Relaxed structures from a DFT study of interstitial H at the P core of the 30° Shockley partial in InP (F-43m)

They can include metastable forms and reference structures, such as a clean host or a free molecule. Learned potentials proposed many of the starting structures, and made any amorphous part.

The defect in the dipole's cell (HIn288P288, net moment 1 μB), relaxed in r2SCAN:
577
Lattice="22.3452 -20.4671 0.9988 21.172 20.4671 -0.9253 0 0 16.707" pbc="T T T"
P 13.009 9.79 -0.409
In 27.553 7.221 -0.254
P 27.516 9.776 -0.253
In 15.439 10.634 -0.274
In 29.91 10.649 -0.336
P 17.906 6.389 -0.228
P 25.146 6.375 -0.194
In 20.324 7.233 -0.191
P 20.292 9.787 -0.205
In 22.706 10.635 -0.2
P 15.468 13.194 -0.248
P 22.708 13.191 -0.158
In 17.894 14.043 -0.169
In 25.116 14.046 -0.191
In 18.016 3.836 -0.131
In 25.224 3.82 -0.135
P 17.966 16.599 -0.074
P 25.151 16.601 -0.105
In 20.39 17.468 -0.051
In 15.843 0.411 0.042
In 22.945 0.415 0.023
In 27.996 -2.976 0.233
P 13.514 -0.516 0.165
In 13.53 -3.059 0.317
P 32.976 -3.74 0.367
In 11.175 -6.539 0.496
In 32.949 -6.318 0.481
P 11.193 -4.031 0.515
P 8.739 -7.28 0.63
In 6.372 -2.974 0.757
In 35.416 -2.927 0.85
P 6.458 -0.416 0.927
In 4.109 0.45 1.002
P 42.957 -0.441 1.103
In 40.565 0.423 1.17
P 4.408 2.998 1.245
P 35.617 -0.397 1.282
In 6.858 3.817 1.313
P 6.923 6.382 1.413
In 35.923 3.884 1.52
P 35.968 6.434 1.56
In 9.356 7.209 1.603
P 11.89 2.902 1.728
P 33.519 3.126 1.69
In 31.147 7.286 1.705
P 31.13 9.831 1.734
In 11.796 10.676 1.66
P 9.906 -0.641 1.784
P 14.247 6.378 1.759
P 28.763 6.386 1.829
In 16.674 7.227 1.848
P 16.656 9.785 1.823
In 26.315 10.627 1.843
In 14.297 3.818 1.855
In 28.829 3.826 1.889
P 21.53 6.377 1.905
In 23.942 7.225 1.895
P 23.906 9.78 1.886
In 19.078 10.634 1.881
P 19.094 13.191 1.922
P 26.305 13.181 1.883
In 21.51 14.046 1.939
P 31.263 -0.454 1.978
P 19.211 2.972 1.973
P 26.43 2.971 1.958
In 21.618 3.823 1.977
P 21.568 16.603 2.033
In 23.981 17.47 2.004
P 24.178 -0.441 2.108
In 19.354 0.419 2.136
In 26.578 0.418 2.07
P 16.957 -0.434 2.188
In 12.183 0.363 2.156
P 19.526 -17.485 2.3
In 21.93 -16.62 2.252
P 22.002 -14.062 2.335
In 24.414 -13.208 2.34
In 21.992 -6.391 2.337
P 21.929 -3.837 2.261
In 17.099 -2.988 2.303
In 24.341 -2.991 2.267
In 33.507 0.66 2.333
In 17.197 -13.194 2.398
P 17.201 -10.64 2.427
P 24.442 -10.649 2.368
In 19.606 -9.793 2.375
In 26.861 -9.801 2.412
P 19.583 -7.238 2.357
P 26.855 -7.244 2.38
P 14.713 -3.866 2.421
P 29.232 -3.836 2.353
In 31.652 -2.949 2.391
In 14.753 -6.417 2.456
In 29.276 -6.391 2.455
In 9.953 -3.07 2.538
P 31.728 -10.683 2.55
In 12.375 -9.822 2.568
P 12.357 -7.276 2.611
P 34.164 -7.218 2.596
In 7.533 -6.433 2.727
In 36.599 -6.398 2.828
P 7.554 -3.89 2.8
P 36.658 -3.84 2.92
In 39.105 -3.01 3.02
In 7.875 0.392 2.96
P 2.972 -0.436 3.099
P 39.367 -0.462 3.238
In 0.585 0.433 3.159
In 36.977 0.371 3.351
P 8.115 2.938 3.397
P 37.094 2.955 3.572
In 10.57 3.723 3.732
P 10.583 6.311 3.712
In 34.774 7.265 3.666
In 32.38 3.986 3.807
P 32.345 6.513 3.797
In 12.998 7.216 3.824
P 13.006 9.788 3.767
In 29.927 10.655 3.836
P 17.89 6.372 3.949
In 27.56 7.236 3.919
P 27.525 9.791 3.922
In 15.433 10.638 3.9
P 15.456 13.2 3.928
P 15.531 2.963 3.974
P 30.037 2.967 3.964
In 17.957 3.815 4.03
In 25.227 3.824 4.041
P 25.155 6.379 3.98
In 20.311 7.221 3.986
P 20.287 9.779 3.971
In 22.702 10.632 3.977
P 22.712 13.19 4.018
In 17.882 14.042 4.011
In 25.122 14.048 3.984
In 30.124 0.389 4.105
P 22.827 2.969 4.071
P 17.942 16.598 4.115
P 25.178 16.608 4.071
In 20.363 17.464 4.128
P 20.589 -0.441 4.209
P 27.734 -0.449 4.194
In 15.668 0.413 4.237
In 22.982 0.417 4.189
P 23.125 -17.475 4.336
In 25.545 -16.612 4.335
In 20.722 -2.992 4.346
In 18.31 -16.631 4.395
P 25.625 -14.054 4.428
In 20.791 -13.209 4.427
P 23.207 -7.242 4.431
P 18.322 -3.844 4.382
P 25.565 -3.844 4.374
In 27.983 -2.989 4.414
P 13.24 -0.445 4.367
P 18.386 -14.068 4.473
In 28.049 -13.207 4.489
P 20.811 -10.65 4.46
P 28.089 -10.645 4.508
In 16.002 -9.806 4.53
In 23.222 -9.798 4.451
P 15.979 -7.256 4.525
In 18.378 -6.398 4.451
In 25.624 -6.398 4.456
P 32.99 -3.728 4.54
In 13.476 -2.997 4.483
P 13.602 -10.66 4.624
In 30.514 -9.79 4.616
P 30.532 -7.219 4.56
In 11.124 -6.38 4.683
In 32.952 -6.309 4.654
P 11.07 -3.801 4.713
P 8.736 -7.263 4.803
In 6.42 -3.007 4.923
In 35.457 -2.97 5.021
P 6.651 -0.445 5.066
In 33.594 0.653 5.131
In 4.238 0.429 5.164
P 42.876 -0.444 5.29
In 40.487 0.425 5.372
P 4.423 2.987 5.414
P 35.839 -0.473 5.485
In 6.86 3.829 5.456
P 6.921 6.39 5.581
In 35.951 3.891 5.678
P 35.978 6.438 5.741
In 9.352 7.217 5.758
In 11.792 10.681 5.83
P 11.845 2.872 5.891
P 33.564 3.102 5.864
P 14.229 6.358 5.935
In 31.142 7.296 5.904
P 31.13 9.838 5.917
In 14.275 3.792 6.03
In 28.82 3.832 6.032
P 28.759 6.39 6.002
In 16.659 7.216 6.022
P 16.649 9.776 5.995
In 26.313 10.62 6.019
P 19.194 2.973 6.129
P 26.425 2.97 6.132
In 21.607 3.821 6.146
P 21.53 6.375 6.078
In 23.943 7.221 6.067
P 23.904 9.776 6.061
In 19.073 10.625 6.056
P 19.092 13.183 6.094
P 26.3 13.174 6.064
In 21.507 14.041 6.111
P 31.47 -0.38 6.181
P 21.563 16.599 6.199
In 23.972 17.471 6.166
P 16.978 -0.44 6.283
P 24.157 -0.446 6.299
In 19.371 0.422 6.269
In 26.545 0.417 6.271
In 21.907 -16.615 6.423
P 21.931 -3.842 6.447
In 24.341 -2.995 6.449
P 19.502 -17.483 6.475
P 21.994 -14.057 6.51
In 24.406 -13.195 6.51
P 24.441 -10.638 6.542
P 19.586 -7.241 6.541
In 21.995 -6.396 6.518
P 14.717 -3.862 6.541
P 29.258 -3.808 6.524
In 17.107 -2.994 6.457
In 12.092 0.381 6.54
In 17.206 -13.195 6.575
P 17.206 -10.642 6.612
In 19.611 -9.796 6.556
In 26.861 -9.79 6.584
P 26.864 -7.231 6.555
In 14.762 -6.417 6.61
In 29.285 -6.367 6.624
In 31.682 -2.903 6.567
P 31.725 -10.677 6.723
In 12.38 -9.836 6.709
P 12.369 -7.291 6.71
P 34.16 -7.214 6.772
In 7.531 -6.457 6.911
In 9.928 -3.113 6.919
In 36.596 -6.4 7.016
P 7.528 -3.91 7.008
P 36.645 -3.845 7.128
In 39.084 -2.994 7.209
P 2.964 -0.433 7.212
In 0.578 0.434 7.29
In 7.656 0.434 7.25
P 39.307 -0.443 7.463
In 36.916 0.452 7.607
P 8.066 2.964 7.573
P 9.919 -0.631 7.739
P 37.096 3.006 7.764
In 34.764 7.271 7.843
In 10.538 3.751 7.857
P 10.565 6.333 7.886
P 13.004 9.794 7.94
In 32.367 3.902 7.956
P 32.354 6.454 7.964
In 12.992 7.225 7.99
In 29.913 10.642 8.018
P 15.554 2.973 8.145
P 30.001 3 8.131
P 17.899 6.386 8.121
In 27.554 7.22 8.099
P 20.286 9.782 8.147
P 27.517 9.775 8.1
In 15.438 10.633 8.075
P 15.466 13.192 8.105
In 30.18 0.454 8.211
P 22.821 2.967 8.242
In 17.973 3.833 8.198
In 25.226 3.82 8.218
P 25.147 6.375 8.158
In 20.32 7.227 8.16
In 22.701 10.628 8.153
P 22.699 13.184 8.195
In 17.891 14.042 8.184
In 25.107 14.033 8.161
P 25.125 16.588 8.247
P 27.787 -0.433 8.344
P 17.96 16.598 8.28
In 20.382 17.467 8.305
P 20.554 -0.436 8.386
In 15.861 0.435 8.383
In 22.954 0.414 8.374
P 23.109 -17.475 8.5
In 25.521 -16.605 8.481
In 20.71 -2.989 8.522
P 13.517 -0.475 8.481
In 18.325 -16.621 8.584
P 25.617 -14.05 8.594
In 20.796 -13.206 8.609
P 20.818 -10.648 8.64
In 23.228 -9.796 8.632
P 23.216 -7.24 8.611
In 18.369 -6.396 8.627
In 25.632 -6.391 8.633
P 18.307 -3.84 8.556
P 25.579 -3.836 8.551
In 13.551 -3.038 8.648
In 27.997 -2.976 8.586
P 18.391 -14.061 8.655
In 28.039 -13.202 8.651
P 28.082 -10.641 8.682
In 15.988 -9.803 8.705
P 15.964 -7.248 8.699
P 30.525 -7.206 8.734
P 32.976 -3.736 8.72
P 13.581 -10.642 8.803
In 30.501 -9.772 8.774
In 11.182 -6.573 8.842
In 32.95 -6.313 8.831
P 11.23 -4.055 8.852
P 8.741 -7.284 8.982
In 6.344 -3.018 9.099
In 35.417 -2.924 9.203
P 6.373 -0.452 9.244
In 4.038 0.458 9.356
P 42.943 -0.442 9.467
In 40.554 0.424 9.528
P 35.619 -0.395 9.637
P 4.348 3.002 9.585
In 6.769 3.845 9.601
P 6.901 6.401 9.757
In 35.926 3.883 9.876
P 35.97 6.433 9.917
In 9.316 7.29 9.898
P 9.967 -0.652 9.986
P 11.903 2.912 10.009
P 33.521 3.126 10.046
In 11.802 10.686 10.009
P 14.253 6.394 10.096
In 31.148 7.286 10.059
P 31.132 9.831 10.09
In 14.322 3.847 10.2
In 28.829 3.826 10.243
P 28.764 6.386 10.183
In 16.687 7.235 10.2
In 23.944 7.226 10.247
P 16.657 9.79 10.175
P 23.908 9.781 10.238
In 19.08 10.636 10.235
In 26.317 10.628 10.196
P 26.309 13.184 10.235
P 31.264 -0.453 10.333
P 19.2 2.974 10.299
P 26.43 2.97 10.311
In 21.611 3.824 10.319
P 21.531 6.379 10.255
P 19.094 13.192 10.275
In 21.51 14.045 10.294
In 26.579 0.417 10.425
P 21.564 16.602 10.388
In 23.975 17.467 10.363
P 16.978 -0.434 10.515
P 24.18 -0.441 10.463
In 12.233 0.379 10.49
In 19.371 0.423 10.476
In 21.923 -16.617 10.608
P 21.932 -3.837 10.617
In 17.113 -2.99 10.648
In 24.344 -2.991 10.622
P 19.52 -17.484 10.656
P 21.998 -14.06 10.69
In 24.409 -13.205 10.691
P 24.441 -10.647 10.724
In 19.609 -9.795 10.73
P 19.586 -7.24 10.713
P 26.854 -7.241 10.736
In 21.996 -6.392 10.692
P 29.232 -3.833 10.708
In 31.653 -2.948 10.746
In 33.508 0.66 10.688
In 17.199 -13.196 10.754
P 17.203 -10.642 10.784
In 26.858 -9.797 10.764
In 14.76 -6.417 10.798
In 29.275 -6.388 10.809
P 14.723 -3.861 10.751
In 9.968 -3.124 10.841
P 31.716 -10.628 10.891
In 12.38 -9.831 10.92
P 34.164 -7.21 10.95
P 12.367 -7.284 10.96
In 7.539 -6.437 11.08
P 7.559 -3.884 11.14
In 36.601 -6.394 11.18
In 7.819 0.379 11.166
P 36.658 -3.837 11.275
In 39.105 -3.008 11.376
P 2.96 -0.439 11.467
In 0.573 0.434 11.523
In 10.268 3.997 11.548
P 39.366 -0.461 11.6
In 36.976 0.372 11.709
P 8.002 2.923 11.697
P 37.095 2.956 11.929
P 10.564 6.435 12.039
In 34.774 7.268 12.022
P 13.008 9.795 12.122
In 32.38 3.987 12.161
P 32.345 6.514 12.152
In 13.043 7.227 12.169
In 29.928 10.66 12.19
P 15.559 2.967 12.308
P 30.037 2.968 12.318
P 17.899 6.38 12.302
P 25.155 6.381 12.333
In 20.321 7.228 12.339
In 27.56 7.238 12.272
P 20.293 9.785 12.324
P 27.527 9.794 12.276
In 15.439 10.645 12.254
In 22.709 10.637 12.331
P 15.458 13.205 12.282
In 25.131 14.054 12.339
P 22.821 2.971 12.416
In 17.985 3.823 12.372
In 25.223 3.825 12.391
P 22.72 13.196 12.37
In 17.886 14.045 12.366
P 25.194 16.616 12.42
In 22.98 0.419 12.542
In 30.124 0.389 12.46
P 17.946 16.6 12.47
In 20.368 17.464 12.487
P 20.587 -0.437 12.562
P 27.733 -0.449 12.551
In 15.713 0.413 12.567
P 23.118 -17.474 12.694
In 25.533 -16.607 12.702
P 18.32 -3.842 12.736
P 25.564 -3.844 12.731
In 20.721 -2.989 12.7
P 13.297 -0.449 12.664
In 18.312 -16.63 12.754
P 18.386 -14.067 12.83
P 25.618 -14.051 12.785
In 20.791 -13.209 12.786
In 28.035 -13.198 12.841
P 20.811 -10.649 12.817
In 23.223 -9.798 12.809
P 23.207 -7.242 12.789
In 18.377 -6.396 12.803
In 25.625 -6.398 12.814
In 13.486 -3.01 12.815
In 27.983 -2.99 12.771
P 28.085 -10.639 12.864
In 16.001 -9.801 12.882
P 15.977 -7.25 12.876
P 30.531 -7.213 12.918
P 32.99 -3.728 12.895
P 13.602 -10.657 12.982
In 30.508 -9.782 12.98
In 11.128 -6.377 13.023
In 32.953 -6.308 13.011
P 11.075 -3.797 13.033
P 8.738 -7.255 13.159
In 6.44 -2.997 13.276
H 11.548 2.902 13.305
In 35.456 -2.969 13.376
P 6.723 -0.43 13.366
In 4.284 0.423 13.498
In 33.593 0.653 13.486
P 42.881 -0.443 13.657
In 40.492 0.426 13.732
P 35.837 -0.473 13.841
P 4.432 2.983 13.768
In 6.855 3.839 13.853
P 6.912 6.393 13.931
In 35.95 3.893 14.034
P 35.977 6.441 14.097
P 33.564 3.103 14.218
In 9.328 7.221 14.154
In 11.797 10.679 14.193
P 14.253 6.378 14.293
In 31.141 7.3 14.258
P 16.66 9.792 14.35
P 31.128 9.842 14.271
In 14.46 3.831 14.426
In 28.817 3.833 14.384
P 21.533 6.378 14.433
P 28.759 6.392 14.355
In 16.683 7.238 14.378
In 23.945 7.224 14.421
P 23.907 9.78 14.415
In 19.084 10.636 14.41
In 26.316 10.626 14.374
P 19.101 13.192 14.447
P 26.305 13.179 14.418
P 31.47 -0.381 14.535
P 19.201 2.976 14.483
P 26.421 2.971 14.484
In 21.613 3.823 14.497
In 21.517 14.049 14.465
In 23.994 17.478 14.523
P 16.976 -0.438 14.639
In 19.369 0.424 14.626
In 26.54 0.418 14.625
P 12.116 2.77 14.608
P 21.581 16.606 14.553
P 24.151 -0.444 14.655
P 19.508 -17.482 14.833
In 21.915 -16.616 14.789
P 21.926 -3.838 14.802
In 17.095 -2.994 14.809
In 24.337 -2.993 14.804
P 21.996 -14.058 14.868
In 17.205 -13.19 14.931
In 24.407 -13.197 14.874
P 24.443 -10.64 14.9
In 19.608 -9.792 14.911
In 26.862 -9.792 14.948
P 19.581 -7.237 14.897
P 26.865 -7.233 14.912
In 21.991 -6.393 14.873
P 14.704 -3.857 14.896
P 29.259 -3.811 14.882
In 31.681 -2.904 14.922
In 12.114 0.206 14.857
P 17.203 -10.637 14.967
In 14.755 -6.411 14.96
In 29.287 -6.371 14.987
P 31.727 -10.677 15.081
In 12.375 -9.822 15.064
P 12.359 -7.275 15.065
P 34.161 -7.217 15.127
In 9.938 -3.071 15.243
In 7.534 -6.438 15.27
In 36.597 -6.4 15.372
P 7.54 -3.895 15.363
P 36.646 -3.845 15.482
In 39.086 -2.995 15.564
P 3.013 -0.427 15.559
In 0.616 0.433 15.642
In 7.748 0.404 15.592
P 39.307 -0.444 15.819
P 8.091 2.951 15.928
P 9.999 -0.639 16.011
In 36.916 0.452 15.961
P 37.096 3.006 16.117
P 10.581 6.321 16.241
In 34.761 7.279 16.196
In 10.523 3.746 16.349
In 32.364 3.904 16.308
P 32.352 6.456 16.317
In 13.006 7.219 16.362
P 15.618 2.965 16.549
P 29.999 3.001 16.483
In 30.178 0.454 16.564
P 22.818 2.968 16.599
P 20.542 -0.433 16.747
P 27.785 -0.433 16.696
P 23.134 -17.476 16.858
In 18.325 -16.62 16.939
In 25.553 -16.617 16.861
P 18.294 -3.834 16.913
P 25.577 -3.836 16.904
In 20.7 -2.986 16.876
P 18.391 -14.06 17.008
P 25.626 -14.057 16.952
In 20.795 -13.205 16.964
In 28.048 -13.214 17.03
P 28.089 -10.651 17.04
P 20.817 -10.647 16.993
In 23.227 -9.795 16.988
P 23.214 -7.239 16.963
In 18.36 -6.39 16.982
In 25.631 -6.392 16.988
In 15.984 -9.795 17.059
P 15.954 -7.24 17.055
P 30.528 -7.223 17.093
P 13.576 -10.634 17.157
In 30.513 -9.793 17.153
